{"compound": "HfTaAl2", "space_group": "P4/mmm, #123", "method": "DFT-LDA", "DOS within ~0.2 eV of E_F [states/eV per atom]": 0.619}
{"compound": "WGa", "space_group": "Cmcm, #63", "method": "hybrid DFT (HSE06)", "DOS within ~0.2 eV of E_F [states/eV per atom]": 0.486, "average band velocity magnitude at E_F [10⁵ m/s]": 5.783}
{"compound": "SrCa2Zn", "space_group": "P4/mmm", "method": "hybrid DFT (HSE06)", "DOS within ~0.2 eV of E_F [states/eV per atom]": 0.694, "average band velocity magnitude at E_F [10⁵ m/s]": 4.730, "polycrystalline shear modulus in the Voigt-Reuss-Hill approximation [GPa]": 11.71, "VRH-averaged elastic modulus E [GPa]": 29.25, "elastic constant C11 [GPa]": 38.26, "elastic constant C12 [GPa]": 7.31}
{"compound": "ordered Ti1.5Zr1.5Au", "space_group": "R32, #155", "system": "constrained to the Ti3Nb3Au2 lattice", "method": "DFT (r2SCAN)", "DOS within ~0.2 eV of E_F [states/eV per atom]": 0.810}
{"compound": "VHfCN", "space_group": "I4_1md, #109", "method": "mBEEF", "DOS within ~0.2 eV of E_F [states/eV per atom]": 0.508}
{"compound": "Cr2AlB", "space_group": "P6_3/mmc, #194", "method": "PBEsol+SOC", "DOS within ~0.2 eV of E_F [states/eV per atom]": 0.884}
{"compound": "Sn2PbSi5", "space_group": "P-42m, #111", "method": "TPSS", "DOS within ~0.2 eV of E_F [states/eV per atom]": 0.018}
{"compound": "CdIr2Sn2", "space_group": "P-3m1, #164", "method": "hybrid DFT (HSE06)", "DOS within ~0.2 eV of E_F [states/eV per atom]": 0.304}
{"compound": "Heusler ScPd2Sn", "space_group": "Fm-3m", "system": "+3% uniaxial strain along [001], other dimensions held", "method": "DFT (PBEsol)", "DOS within ~0.2 eV of E_F [states/eV per atom]": 0.494, "average band velocity magnitude at E_F [10⁵ m/s]": 4.857, "intraband plasma frequency ω_p (isotropic average) [eV]": 4.354, "intraband plasma energy for polarisation parallel to the basal plane [eV]": 4.271, "intraband plasma energy for polarisation parallel to the c axis [eV]": 4.514, "(ρλ)_avg over directions [10⁻¹⁶ Ω m²]": 14.06}
{"compound": "CdHfSb", "space_group": "P4/nmm, #129", "method": "DFT (r2SCAN)", "DOS within ~0.2 eV of E_F [states/eV per atom]": 0.401}
{"compound": "Ba3InO", "space_group": "Pm-3m", "system": "+3% biaxial strain in the (001) plane, other dimensions held", "method": "rev-vdW-DF2", "DOS within ~0.2 eV of E_F [states/eV per atom]": 0.999}
{"compound": "CaMgIn", "space_group": "P4/nmm, #129", "system": "at a pressure of 3 GPa", "method": "vdW-DF-cx", "DOS within ~0.2 eV of E_F [states/eV per atom]": 0.425}
{"compound": "WVSiGe", "space_group": "Pmm2", "system": "on the lattice of WTiSiGe", "method": "hybrid DFT (HSE06)", "DOS within ~0.2 eV of E_F [states/eV per atom]": 0.499}
{"compound": "Sr2TiRuO6", "space_group": "I4/m, #87", "system": "at a pressure of 5 GPa", "method": "DFT (r2SCAN)", "DOS within ~0.2 eV of E_F [states/eV per atom]": 0.206, "spin polarisation near the Fermi level [%]": -100, "maximum site-projected spin moment [μ_B]": 1.238}
{"compound": "NiAlGe", "space_group": "F-43m, #216", "system": "uniaxial [110] strain of +2.4%, laterally clamped", "method": "rev-vdW-DF2", "DOS within ~0.2 eV of E_F [states/eV per atom]": 0.364, "average band velocity magnitude at E_F [10⁵ m/s]": 8.439, "E_strain [meV per atom]": 4.823, "uniaxial stress σ (positive in tension) [GPa]": 4.151}
{"compound": "CuGaW2O6", "space_group": "R3, #146", "method": "hybrid DFT (HSE06)", "DOS within ~0.2 eV of E_F [states/eV per atom]": 0.377}
{"compound": "InAg4Sn", "space_group": "C2/m, #12", "method": "DFT (r2SCAN)", "DOS within ~0.2 eV of E_F [states/eV per atom]": 0.283}
{"compound": "NbCuAl", "space_group": "P6_3/mmc, #194", "method": "DFT-LDA", "DOS within ~0.2 eV of E_F [states/eV per atom]": 0.422}
{"compound": "CsNa2Bi", "space_group": "Pmmn", "system": "-1.5% uniaxial strain along [010]", "method": "DFT (PBEsol)", "DOS within ~0.2 eV of E_F [states/eV per atom]": 0.145, "E_strain [meV per atom]": 0.215, "uniaxial stress σ (positive in tension) [GPa]": -0.114}
{"compound": "rock-salt GaP", "space_group": "Fm-3m", "method": "TM", "DOS within ~0.2 eV of E_F [states/eV per atom]": 0.515, "average band velocity magnitude at E_F [10⁵ m/s]": 8.119}
{"compound": "ScPd2Cu", "space_group": "P4/mmm, #123", "method": "hybrid DFT (HSE06)", "DOS within ~0.2 eV of E_F [states/eV per atom]": 0.277, "average band velocity magnitude at E_F [10⁵ m/s]": 3.488}
{"compound": "ordered Ti0.5Zr0.5Mo2", "space_group": "F-43m, #216", "method": "DFT (PBEsol)", "DOS within ~0.2 eV of E_F [states/eV per atom]": 0.569}
{"compound": "CaMgAgGa", "space_group": "F-43m, #216", "method": "DFT-LDA", "DOS within ~0.2 eV of E_F [states/eV per atom]": 0.458, "average band velocity magnitude at E_F [10⁵ m/s]": 7.481}
{"compound": "Ga3AlNSb3", "space_group": "Cm, #8", "method": "vdW-DF-cx", "DOS within ~0.2 eV of E_F [states/eV per atom]": 0.177}